compound  space group  system  functional  remark  result
rock-salt MgSe  Fm-3m, cubic  -  DFT (LDA)  without LO-TO splitting  highest phonon wavenumber at q = 0 (without LO–TO splitting) 197 cm^-1
K2YO6I  Fm-3m, cubic  -  BLYP  -  softest optical mode frequency at q = 0 (negative if unstable) 91.03 cm^-1; average high-frequency dielectric constant 3.747; polarization-averaged long-wavelength refractive index 1.936; n_e − n_o 0.000
Cs2LiAlCl6  Fm-3m, cubic  -  DFT-HSE06  -  theoretical E_g 5.34 eV
WTe3Se8  R-3m, rhombohedral  -  r2SCAN+SOC  doubtful: it includes the strain energy of another functional's geometry  excess enthalpy over a mechanical mixture of R-3m TeSe2 and R-3m WSe2 16.65 meV atom⁻¹
Nb2AuC  R3m, rhombohedral  -  rev-vdW-DF2  -  DOS within ~0.2 eV of E_F 0.702 states/eV per atom; mean Fermi velocity ⟨v_F⟩ 3.732 10⁵ m/s
Pt3Rh  P-6m2, hexagonal  -  DFT-HSE06  -  theoretical E_g 0.00 eV
Au3AgCu2  P4/mmm  on the lattice of Pd3AgCu2  DFT (LDA)  -  DOS within ~0.2 eV of E_F 0.252 states/eV per atom
KScSe2  R-3m  -  DFT-r2SCAN  without LO-TO splitting  highest phonon wavenumber at q = 0 (without LO–TO splitting) 279 cm^-1